When K3InF6 (P21/c) is calculated with DFT (r2SCAN), the heat of formation is -3.00 eV/atom.
We ran DFT (r2SCAN) on CaFNSr (#160) and found that its bulk modulus K is 63 GPa.